Calculated properties

| formula | space group | functional | remark | result |
|---|---|---|---|---|
| Cs2RbAg3As2 | No. 166 | PET-MAD-S 1.6+D3(BJ) (machine-learned potential) | - | isotropic shear modulus μ (Hill approximation) 5.53 GPa; Hill Young's modulus E_H 15.32 GPa; C11 34.12 GPa; C12 14.17 GPa; C13 15.10 GPa; C33 45.84 GPa |
| Ba3CaMg | No. 63 | PET-MAD-S 1.6 (machine-learned potential) | - | isotropic shear modulus μ (Hill approximation) 5.58 GPa; Hill Young's modulus E_H 14.21 GPa; Poisson's ratio from the Hill-averaged bulk and shear moduli 0.274; longitudinal acoustic velocity (polycrystalline average) 2.384 km/s; polycrystalline shear wave velocity 1.330 km/s; Debye temperature derived from elastic moduli 119.5 K |
| TaNb3Ni2Si4 | Cm | MACE-MPA-0 (machine-learned potential) | - | isotropic shear modulus μ (Hill approximation) 128.4 GPa; Hill Young's modulus E_H 322.7 GPa; highest phonon frequency at q = 0 for the cell used in the calculation 411.6 cm^-1; formation energy referenced to the Immm phases of Nb2NiSi2 and Ta2NiSi2 1.931 meV atom⁻¹; Poisson's ratio from the Hill-averaged bulk and shear moduli 0.256; longitudinal acoustic velocity (polycrystalline average) 6.956 km/s |
| GaAl2N2P | No. 8 | PET-OMAD-S (machine-learned potential) | - | isotropic shear modulus μ (Hill approximation) 60.92 GPa; Hill Young's modulus E_H 158.2 GPa; Poisson's ratio from the Hill-averaged bulk and shear moduli 0.299; empirically estimated Vickers hardness 9.198 GPa; longitudinal acoustic velocity (polycrystalline average) 7.570 km/s; polycrystalline shear wave velocity 4.054 km/s |
| TaNb7P8 | Cmm2 | MACE-MPA-0 (machine-learned potential) | - | isotropic shear modulus μ (Hill approximation) 112.4 GPa; Hill Young's modulus E_H 285.5 GPa; Poisson's ratio from the Hill-averaged bulk and shear moduli 0.270 |
| ZrW2MoN2 | No. 99 | PET-OMat-S (machine-learned potential) | - | isotropic shear modulus μ (Hill approximation) 43.20 GPa; Hill Young's modulus E_H 121.8 GPa; C11 360.9 GPa; C12 272.7 GPa; C13 204.3 GPa; C33 195.4 GPa |
| ZnHgGe2P3As | No. 1 | DFT-PBEsol | - | isotropic shear modulus μ (Hill approximation) 41.10 GPa; Hill Young's modulus E_H 104.4 GPa; highest phonon frequency at q = 0 for the cell used in the calculation 379.5 cm^-1; formation energy referenced to the C2 phases of Hg2Ge2P3As and Zn2Ge2P3As 6.700 meV atom⁻¹; Poisson's ratio from the Hill-averaged bulk and shear moduli 0.270; longitudinal acoustic velocity (polycrystalline average) 4.849 km/s |
| FrSnBr3 | No. 221 | PET-MAD-S 1.6+D3(BJ) (machine-learned potential) | - | isotropic shear modulus μ (Hill approximation) 9.08 GPa; Hill Young's modulus E_H 24.16 GPa; C11 57.02 GPa; C12 6.96 GPa; C44 3.86 GPa; Poisson's ratio from the Hill-averaged bulk and shear moduli 0.330 |
| BaI4 | No. 2 | DFT-PBEsol | - | isotropic shear modulus μ (Hill approximation) 5.25 GPa; Hill Young's modulus E_H 13.56 GPa; Poisson's ratio from the Hill-averaged bulk and shear moduli 0.291; longitudinal acoustic velocity (polycrystalline average) 1.933 km/s; polycrystalline shear wave velocity 1.050 km/s |
| Ta3NbW8 | No. 8 | PET-OMAD-S (machine-learned potential) | - | isotropic shear modulus μ (Hill approximation) 92.76 GPa; Hill Young's modulus E_H 247.6 GPa; highest phonon frequency at q = 0 for the cell used in the calculation 238.6 cm^-1; formation energy referenced to the Cmcm phases of TaW2 and NbW2 0.859 meV atom⁻¹; Poisson's ratio from the Hill-averaged bulk and shear moduli 0.335; longitudinal acoustic velocity (polycrystalline average) 4.567 km/s |
| Hf3RuPd2 | No. 123 | PET-OMat-S (machine-learned potential) | - | isotropic shear modulus μ (Hill approximation) 43.80 GPa; Hill Young's modulus E_H 120.3 GPa; C11 213.0 GPa; C12 135.7 GPa; C13 132.1 GPa; C33 204.4 GPa |
| Ti2WCu | No. 123 | PET-OMAD-S (machine-learned potential) | - | isotropic shear modulus μ (Hill approximation) 44.69 GPa; Hill Young's modulus E_H 121.9 GPa; C11 199.3 GPa; C12 154.5 GPa; C13 108.1 GPa; C33 204.9 GPa |
| V6B3C | C2/m | MACE-MPA-0 (machine-learned potential) | - | isotropic shear modulus μ (Hill approximation) 91.98 GPa; Hill Young's modulus E_H 243.1 GPa; highest phonon frequency at q = 0 for the cell used in the calculation 546.3 cm^-1; formation energy referenced to the Cmcm phases of V3C2 and V3B2 -56.29 meV atom⁻¹; Poisson's ratio from the Hill-averaged bulk and shear moduli 0.321; longitudinal acoustic velocity (polycrystalline average) 7.844 km/s |
| Sc4SbTeSe2 | P2/m | PET-MAD-S 1.6 (machine-learned potential) | - | isotropic shear modulus μ (Hill approximation) 38.80 GPa; Hill Young's modulus E_H 97.98 GPa; Poisson's ratio from the Hill-averaged bulk and shear moduli 0.263; longitudinal acoustic velocity (polycrystalline average) 4.746 km/s; polycrystalline shear wave velocity 2.693 km/s; Debye temperature derived from elastic moduli 314.5 K |
| Cu4Sn3Pb5 | No. 215 | DFT-PBEsol | - | isotropic shear modulus μ (Hill approximation) 13.80 GPa; Hill Young's modulus E_H 38.56 GPa; highest phonon frequency at q = 0 for the cell used in the calculation 137.6 cm^-1; Poisson's ratio from the Hill-averaged bulk and shear moduli 0.397; longitudinal acoustic velocity (polycrystalline average) 2.893 km/s; polycrystalline shear wave velocity 1.194 km/s |
| Zr8C3N2 | No. 12 | PET-OMat-S (machine-learned potential) | - | isotropic shear modulus μ (Hill approximation) 90.86 GPa; Hill Young's modulus E_H 228.0 GPa; Poisson's ratio from the Hill-averaged bulk and shear moduli 0.255; longitudinal acoustic velocity (polycrystalline average) 6.525 km/s; polycrystalline shear wave velocity 3.743 km/s; Debye temperature derived from elastic moduli 495.1 K |
| MgRh4Se8 | F-43m | PET-MAD-S 1.6 (machine-learned potential) | - | isotropic shear modulus μ (Hill approximation) 13.59 GPa; Hill Young's modulus E_H 37.25 GPa; C11 61.50 GPa; C12 40.85 GPa; C44 16.34 GPa; Poisson's ratio from the Hill-averaged bulk and shear moduli 0.370 |
| MnFe2Pd3Ni3 | No. 155 | MACE-MPA-0 (machine-learned potential) | - | isotropic shear modulus μ (Hill approximation) 60.17 GPa; Hill Young's modulus E_H 159.4 GPa; highest phonon frequency at q = 0 for the cell used in the calculation 252.8 cm^-1; formation energy referenced to the P-6m2 phases of FePdNi and MnPdNi 3.461 meV atom⁻¹; Poisson's ratio from the Hill-averaged bulk and shear moduli 0.325; longitudinal acoustic velocity (polycrystalline average) 5.032 km/s |
| In3Al2PAs4 | No. 44 | SevenNet-0 (machine-learned potential) | - | isotropic shear modulus μ (Hill approximation) 22.64 GPa; Hill Young's modulus E_H 59.49 GPa; Poisson's ratio from the Hill-averaged bulk and shear moduli 0.314; empirically estimated Vickers hardness 3.418 GPa; longitudinal acoustic velocity (polycrystalline average) 4.265 km/s; polycrystalline shear wave velocity 2.220 km/s |
| Na2LaYTeS3 | Pm | DFT-PBEsol | - | isotropic shear modulus μ (Hill approximation) 23.14 GPa; Hill Young's modulus E_H 57.94 GPa; highest phonon frequency at q = 0 for the cell used in the calculation 248.9 cm^-1; formation energy referenced to the P2/m phases of Na2LaYS4 and Na2LaYTe4 37.39 meV atom⁻¹; Poisson's ratio from the Hill-averaged bulk and shear moduli 0.252; longitudinal acoustic velocity (polycrystalline average) 4.164 km/s |
| Ta2Pd18InGa3 | No. 139 | MACE-MPA-0 (machine-learned potential) | - | isotropic shear modulus μ (Hill approximation) 67.04 GPa; Hill Young's modulus E_H 177.6 GPa; C11 278.0 GPa; C12 95.47 GPa; C13 135.6 GPa; C33 232.4 GPa |
| In8AlGaP4Sb6 | C2 | MACE-MPA-0 (machine-learned potential) | - | isotropic shear modulus μ (Hill approximation) 21.41 GPa; Hill Young's modulus E_H 56.37 GPa; highest phonon frequency at q = 0 for the cell used in the calculation 332.8 cm^-1; formation energy referenced to the Imm2 phases of In4AlP2Sb3 and In4GaP2Sb3 -0.608 meV atom⁻¹; Poisson's ratio from the Hill-averaged bulk and shear moduli 0.317; empirically estimated Vickers hardness 3.232 GPa |
| Al3N2As | Cmc21 | DFT (r2SCAN) | - | isotropic shear modulus μ (Hill approximation) 83.95 GPa; Hill Young's modulus E_H 212.3 GPa; Poisson's ratio from the Hill-averaged bulk and shear moduli 0.265; longitudinal acoustic velocity (polycrystalline average) 8.310 km/s; polycrystalline shear wave velocity 4.703 km/s; Debye temperature derived from elastic moduli 655.5 K |
| Fe5Co6Si | No. 71 | PET-OMat-S (machine-learned potential) | - | isotropic shear modulus μ (Hill approximation) 77.71 GPa; Hill Young's modulus E_H 200.4 GPa; Poisson's ratio from the Hill-averaged bulk and shear moduli 0.289; longitudinal acoustic velocity (polycrystalline average) 5.707 km/s; polycrystalline shear wave velocity 3.106 km/s; Debye temperature derived from elastic moduli 459.0 K |
| La2Co7PtSi2 | No. 12 | MACE-MPA-0 (machine-learned potential) | - | isotropic shear modulus μ (Hill approximation) 50.60 GPa; Hill Young's modulus E_H 134.6 GPa; highest phonon frequency at q = 0 for the cell used in the calculation 354.6 cm^-1; formation energy referenced to the Cmmm phases of LaPt4Si and LaCo4Si -35.09 meV atom⁻¹; Poisson's ratio from the Hill-averaged bulk and shear moduli 0.330; longitudinal acoustic velocity (polycrystalline average) 4.768 km/s |
| Sr4AgPtPd6Al8 | No. 121 | PET-OMat-S (machine-learned potential) | - | isotropic shear modulus μ (Hill approximation) 18.95 GPa; Hill Young's modulus E_H 52.38 GPa; highest phonon frequency at q = 0 for the cell used in the calculation 300.8 cm^-1; formation energy referenced to the P-4m2 phases of Sr2PtPd3Al4 and Sr2AgPd3Al4 -2.129 meV atom⁻¹; Poisson's ratio from the Hill-averaged bulk and shear moduli 0.382; longitudinal acoustic velocity (polycrystalline average) 4.052 km/s |
| MgZnGa2Al2O8 | No. 44 | DFT-PBEsol | - | isotropic shear modulus μ (Hill approximation) 90.66 GPa; Hill Young's modulus E_H 234.5 GPa; highest phonon frequency at q = 0 for the cell used in the calculation 712.7 cm^-1; formation energy referenced to the Imma phases of ZnGaAlO4 and MgGaAlO4 -1.787 meV atom⁻¹; Poisson's ratio from the Hill-averaged bulk and shear moduli 0.293; longitudinal acoustic velocity (polycrystalline average) 7.962 km/s |
| BaSn2Te3 | No. 15 | PET-OMat-S (machine-learned potential) | - | isotropic shear modulus μ (Hill approximation) 12.33 GPa; Hill Young's modulus E_H 31.83 GPa; Poisson's ratio from the Hill-averaged bulk and shear moduli 0.291; longitudinal acoustic velocity (polycrystalline average) 2.745 km/s; polycrystalline shear wave velocity 1.492 km/s; Debye temperature derived from elastic moduli 147.6 K |
| CoNiAl | No. 109 | MACE-MPA-0 (machine-learned potential) | - | isotropic shear modulus μ (Hill approximation) 60.05 GPa; Hill Young's modulus E_H 159.6 GPa; C11 187.1 GPa; C12 139.2 GPa; C13 137.5 GPa; C33 195.5 GPa |
| Sr2CuAsO | No. 11 | MACE-MPA-0 (machine-learned potential) | - | isotropic shear modulus μ (Hill approximation) 32.06 GPa; Hill Young's modulus E_H 80.40 GPa; highest phonon frequency at q = 0 for the cell used in the calculation 411.6 cm^-1; Poisson's ratio from the Hill-averaged bulk and shear moduli 0.254; longitudinal acoustic velocity (polycrystalline average) 4.377 km/s; polycrystalline shear wave velocity 2.514 km/s |
| Zr2Cu3AgSi4 | No. 21 | PET-OMAD-S (machine-learned potential) | - | isotropic shear modulus μ (Hill approximation) 57.06 GPa; Hill Young's modulus E_H 150.9 GPa; highest phonon frequency at q = 0 for the cell used in the calculation 524.5 cm^-1; formation energy referenced to the I4/mmm phases of ZrCu2Si2 and ZrAg2Si2 18.64 meV atom⁻¹; Poisson's ratio from the Hill-averaged bulk and shear moduli 0.323; longitudinal acoustic velocity (polycrystalline average) 5.700 km/s |
| CaP2 | No. 11 | DFT (r2SCAN) | doubtful: the cells may differ in a second way, such as a distortion that only some of them made, so their differences needn't come from the stated change | isotropic shear modulus μ (Hill approximation) 36.60 GPa; Hill Young's modulus E_H 91.05 GPa |